Simulation summary

Within DFT (PBEsol), the (100) facet of monoclinic Ga<sub>2</sub>Sc<sub>3</sub>N<sub>5</sub> (C2/m) (13.5 Å film) is found to have a surface energy σ of 2.71 J m⁻².
Within DFT (LDA), the (100) facet of tetragonal Pd<sub>2</sub>CaAs<sub>2</sub> (I4/mmm) (4.3 Å film) (remark: doubtful: it includes the strain energy of another functional's geometry) is found to have a surface energy σ of 1.01 J m⁻².
Within DFT (PBEsol), the (11-20) facet of rhombohedral LiSbO<sub>3</sub> (R-3) (10.4 Å film) is found to have a surface energy σ of 1.32 J m⁻².
The (001) facet of monoclinic Sn<sub>2</sub>Ti<sub>3</sub>Sb<sub>2</sub> (C2/m) (5.4 Å film) was studied in SevenNet-l3i5 (machine-learned potential), where its surface energy σ equals 0.53 J m⁻².
The (110) surface of RuGe (Pm-3m) (12.9 Å film) was studied in DFT (PBEsol) (remark: doubtful: it includes the strain energy of another functional's geometry), where its surface energy σ equals 1.63 J m⁻².
Within PET-OMat-S (machine-learned potential), the (010) facet of monoclinic Re<sub>4</sub>KRbAs<sub>4</sub> (C2/m) (7.9 Å film) is found to have a surface energy σ of 1.23 J m⁻².
Within DFT (PBEsol), the (110) facet of L10 PdFe (P4/mmm) (3.8 Å film) is found to have a surface energy σ of 2.11 J m⁻².
Within DFT (PBEsol), the (10-10) facet of trigonal TiHf<sub>2</sub>N<sub>3</sub> (P-3m1) (10.8 Å film) is found to have a surface energy σ of 2.95 J m⁻².
Within DFT (PBEsol), the (110) facet of tetragonal TaNb<sub>2</sub>CN<sub>2</sub> (I4mm) (8.8 Å film) is found to have a surface energy σ of 1.47 J m⁻².
The (100) facet of orthorhombic PtCoGeSi (Pmn2<sub>1</sub>) (5.2 Å film) was studied in DFT (PBEsol), where its surface energy σ equals 1.92 J m⁻².
Within DFT (r2SCAN), the (11-20) facet of rhombohedral GaLiS<sub>2</sub> (R3m) (9.0 Å film) (remark: doubtful: it includes the strain energy of another functional's geometry) is found to have a surface energy σ of 0.30 J m⁻².
The (110) facet of L21 SnFeRu<sub>2</sub> (8.7 Å film) was studied in WC (remark: doubtful: it includes the strain energy of another functional's geometry), where its surface energy σ equals 2.00 J m⁻².
Within DFT (PBE), the (010) facet of orthorhombic NbTaAsP (Imm2) (6.8 Å film) is found to have a surface energy σ of 2.39 J m⁻².
The (010) facet of monoclinic CrF<sub>2</sub> (P2<sub>1</sub>/c) (9.3 Å film) was studied in PET-OMat-S (machine-learned potential), where its surface energy σ equals 0.75 J m⁻².
The (11-20) face of trigonal In2GaAlN4 (P3m1, trigonal) (t_film = 5.1 Å) was studied in DFT (PBE), where its surface energy σ equals 1.38 J m⁻².
Within DFT (PBEsol), the (010) facet of orthorhombic Ta<sub>2</sub>O<sub>5</sub> (Cmmm) (19.5 Å film) is found to have a surface energy σ of 0.74 J m⁻².
The (100) facet of epsilon-HfH<sub>2</sub> (I4/mmm) (5.2 Å film) was studied in PET-MAD-S 1.6 (machine-learned potential), where its surface energy σ equals 2.07 J m⁻².
The (010) facet of orthorhombic TaTi (Cmmm) (18.6 Å film) was studied in MACE-MPA-0 (machine-learned potential), where its surface energy σ equals 1.83 J m⁻².
The (0001) surface of hcp Ni (P63/mmc) (11.9 Å film) was studied in DFT (PBE) (remark: doubtful: it includes the strain energy of another functional's geometry), where its surface energy σ equals 1.79 J m⁻². Experimentally, Ni (Fm-3m) has a mean surface energy of 2.28 J/m² (solid-vapor surface).
The (010) surface of GaAl4As5 (Cm) (8.0 Å film) was studied in PBEsol+D3(BJ) (remark: doubtful: it includes the strain energy of another functional's geometry), where its surface energy σ equals 1.04 J m⁻².
Within RPBE, the (100) surface of Ti2Mo3 (C2/m) (6.3 Å film) (remark: doubtful: it includes the strain energy of another functional's geometry) is found to have a surface energy σ of 2.34 J m⁻².
Within DFT (PBEsol), the (010) facet of orthorhombic SnCd<sub>2</sub>O<sub>4</sub> (5.0 Å film) is found to have a surface energy σ of 0.93 J m⁻².
The (010) facet of orthorhombic MoW<sub>5</sub> (Cmmm) (9.0 Å film) was studied in DFT (PBE), where its surface energy σ equals 3.20 J m⁻².
The (001) facet of cubic Mo (Im-3m) (7.8 Å film) was studied in DFT (PBEsol), where its surface energy σ equals 3.69 J m⁻². When Mo (Im-3m) is measured, the mean surface energy is 1.96 J/m² (solid-vapor, at the melting point).
Within MACE-MPA-0+D3(BJ) (machine-learned potential), the (001) facet of orthorhombic Al<sub>2</sub>Sc<sub>3</sub>N<sub>5</sub> (Immm) (22.8 Å film) is found to have a surface energy σ of 3.14 J m⁻².
Within r2SCAN+rVV10, the (010) facet of MnP-type PtSi (7.3 Å film) (remark: doubtful: it includes the strain energy of another functional's geometry) is found to have a surface energy σ of 1.82 J m⁻².
The (100) facet of tetragonal Pd<sub>4</sub>S (P-42<sub>1</sub>c) (10.1 Å film) was studied in DFT (PBE), where its surface energy σ equals 1.37 J m⁻².
Within PET-OMat-S (machine-learned potential), the (10-11) facet of hexagonal Ag<sub>2</sub>Th (P6/mmm) (10.3 Å film) is found to have a surface energy σ of 0.93 J m⁻².
The (111) facet of Cu3Au-type Pt<sub>3</sub>Ti (9.0 Å film) was studied in DFT (PBEsol), where its surface energy σ equals 2.01 J m⁻².
Within DFT (PBE), the (111) surface of NiSi2 (Fm-3m) (9.3 Å film) (remark: doubtful: it includes the strain energy of another functional's geometry) is found to have a surface energy σ of 0.98 J m⁻².
Within DFT (PBE), the (010) facet of monoclinic In<sub>5</sub>AlAs<sub>6</sub> (Cm) (12.8 Å film) (remark: doubtful: it includes the strain energy of another functional's geometry) is found to have a surface energy σ of 0.49 J m⁻².
The (001) facet of orthorhombic Ti<sub>3</sub>CN<sub>2</sub> (Immm) (18.0 Å film) was studied in MACE-MPA-0 (machine-learned potential), where its surface energy σ equals 2.74 J m⁻².